Computed values

Within LC-ωPBE-D3(BJ)/SMD//B3LYP-D4, the reaction HF + SiF₃(CH(SiH₃)₂) → SiF₄ + SiH₃(CH₂SiH₃) in aqueous solution (1 molar in pure water, molecules treated as undissociated, explicit solvent omitted) (remark: checked against only a few measurements; the continuum hydrates HF too weakly) is found to have a Gibbs free energy of reaction at 25 °C of -84.6 kJ mol⁻¹.
Within ωB97M-V/SMD//B3LYP-D4, the aqueous reaction with reactants CH₃C(O)OOH and SiH₂F(SiH₃) and products CH₃COOH and SiH₂F(OSiH₃) (1 molar in pure water, molecules treated as undissociated, explicit solvent omitted) (remark: checked against only a few measurements) is found to have a Gibbs free energy of reaction at 25 °C of -539.2 kJ mol⁻¹ and a reaction electronic energy of -548.0 kJ mol⁻¹.
HCl(aq) + Sc(OH)₂(OSc(OH)₂(H₂O))(H₂O)(aq) → ScCl(OH)₂(H₂O)(aq) + Sc(OH)₃(H₂O)(aq) (1 molar in pure water, molecules treated as undissociated, explicit solvent omitted) was studied in PBE0-D3(BJ)/SMD//B3LYP-D4 (remark: checked against only a few measurements), where its Gibbs free energy of reaction at 25 °C equals -31.6 kJ mol⁻¹.
the aqueous reaction with reactants HF and Si(OH)(OSiH₃)(NHSiH₃)₂ and products SiH₃(OH) and SiF(OH)(NHSiH₃)₂ (1 molar in pure water, molecules treated as undissociated, explicit solvent omitted) was studied in LC-ωPBE-D3(BJ)/SMD//B3LYP-D4 (remark: checked against only a few measurements; the continuum hydrates HF too weakly), where its Gibbs free energy of reaction at 25 °C equals -25.5 kJ mol⁻¹.
Within PBE0-D3(BJ)/SMD//B3LYP-D4, the aqueous substitution reaction between CH₃COOH and W(O)₂(OH)(OW(O)₂(OH)) yielding W(O)₂(OH)(OC(O)(CH₃)) and W(O)₂(OH)₂ (1 molar in pure water, molecules treated as undissociated, explicit solvent omitted) (remark: checked against only a few measurements) is found to have a Gibbs free energy of reaction at 25 °C of 35.3 kJ mol⁻¹.
Within DLPNO-CCSD(T)/CBS//B3LYP-D4 plus ωB97M-V/SMD solvation, the aqueous reaction HF + H10O7Si5 (SMILES O[Si]1(O)O[SiH2]O[SiH2]O[SiH2]O[SiH2]O1) → SiF(OH)2(OSiH2OSiH2OSiH2OSiH2OH) (undissociated molecules at 1 mol/L in pure water, no explicit solvent) (remark: checked against only a few measurements; the continuum hydrates HF too weakly) is found to have a Gibbs free energy of reaction at 25 °C of -6.5 kJ mol⁻¹.
the aqueous reaction with reactants HCl and Te(GeH₃)(GeH₂OH) and products TeH(GeH₃) and GeH₂Cl(OH) (1 molar in pure water, molecules treated as undissociated, explicit solvent omitted) was studied in ωB97M-V/SMD//B3LYP-D4 (remark: checked against only a few measurements), where its Gibbs free energy of reaction at 25 °C equals -23.4 kJ mol⁻¹ and its reaction electronic energy equals -13.2 kJ mol⁻¹.
Within ωB97M-V/C-PCM//B3LYP-D4, HCl(aq) + Al(OH)₂(OAl(OH)₂(H₂O))(H₂O)(aq) → AlCl(OH)₂(H₂O)(aq) + Al(OH)₃(H₂O)(aq) (1 molar in pure water, molecules treated as undissociated, explicit solvent omitted) (remark: checked against only a few measurements) is found to have a Gibbs free energy of reaction at 25 °C of 12.3 kJ mol⁻¹.